Calculated properties

- alpha-Al2O3 [R-3c], Mn on Al's site, charge -1, spin 5/2, about C3 symmetry, nucleus: Al with 6 O at 1.81 to 1.98 Å, 3.63 Å from the atom with the most spin, mean of 3 alike: DD-PBE0 on HSE06 geometries ²⁷Al quadrupolar coupling constant -4.20 MHz, Voronoi spin population of the atom 0.002 electrons
- wurtzite aluminium nitride, Hf substituting for Al complexed with Zr substituting for Al, charge +1, spin 1/2, about C1 symmetry, nucleus: Al with 4 N at 1.86 to 1.90 Å, 5.4 Å from the atom with the most spin: PBEsol on HSE06 geometries ²⁷Al quadrupolar coupling constant -3.54 MHz, Voronoi spin population of the atom 0.005 electrons